Simulation summary

Task: estimate the r2SCAN meta-GGA result for BaGeSi3O9 (space group P-6c2) (at 300 K).
Answer: lattice thermal conductivity (a) 3.2 W/(m K), lattice thermal conductivity (b) 3.2 W/(m K) and lattice thermal conductivity (c) 6.6 W/(m K)

Task: estimate the r2SCAN meta-GGA result for WTaCa2N5 (space group Cmc2_1, no. 36) (calculated at 600 K).
Answer: lattice thermal conductivity 2.2 W/(m K), isotopically pure lattice thermal conductivity 2.2 W/(m K), lattice thermal conductivity in 100 nm grains 2.0 W/(m K), lattice thermal diffusivity 0.79 mm²/s, isochoric heat capacity 2.83 MJ/(m³ K) and heat capacity weighted anharmonic linewidth percent of frequency 5.8

Task: estimate the r2SCAN meta-GGA result for HgCu2GeSe2S2 (space group C2, no. 5) (calculated at 300 K).
Answer: lattice thermal conductivity (a) 1.4 W/(m K), lattice thermal conductivity (b) 1.4 W/(m K) and lattice thermal conductivity (c) 1.6 W/(m K)

Task: estimate the r2SCAN meta-GGA result for GaScCu2O4 (space group P-3m1, no. 164) (calculated at 300 K).
Answer: lattice thermal conductivity (a) 14 W/(m K), lattice thermal conductivity (b) 14 W/(m K) and lattice thermal conductivity (c) 24 W/(m K)

Task: estimate the r2SCAN meta-GGA result for BiMgCa2N (space group P4/mmm, no. 123) (calculated at 600 K) (remark: metallic, and in good metals electrons carry most of the heat; the lattice part leaves out scattering by electrons, so may be too high).
Answer: lattice thermal conductivity (a) 2.3 W/(m K), lattice thermal conductivity (b) 2.3 W/(m K) and lattice thermal conductivity (c) 2.7 W/(m K)

Q: What does r²SCAN+rVV10 give for Ca2SrBaSe4 (space group P2/m, no. 10) (calculated at 300 K)?
A: The lattice thermal conductivity (a) is 5.2 W/(m K), the lattice thermal conductivity (b) is 5.9 W/(m K) and the lattice thermal conductivity (c) is 5.3 W/(m K).

Task: estimate the r²SCAN+U result for CoTeO4 (space group P2_1/c, no. 14) (calculated at 600 K).
Answer: lattice thermal conductivity 7.6 W/(m K), isotopically pure lattice thermal conductivity 7.7 W/(m K), lattice thermal conductivity in 100 nm grains 5.8 W/(m K), lattice thermal diffusivity 2.3 mm²/s, isochoric heat capacity 3.39 MJ/(m³ K) and heat capacity weighted anharmonic linewidth percent of frequency 2.4

Q: What does r²SCAN+rVV10 give for Sr2Mg2Sb3 (space group C2/m) (at 300 K)?
A: The lattice thermal conductivity is 2.2 W/(m K), the isotopically pure lattice thermal conductivity is 2.2 W/(m K), the lattice thermal conductivity in 100 nm grains is 1.6 W/(m K), the lattice thermal diffusivity is 1.7 mm²/s, the isochoric heat capacity is 1.28 MJ/(m³ K) and the heat capacity weighted anharmonic linewidth percent of frequency is 1.3.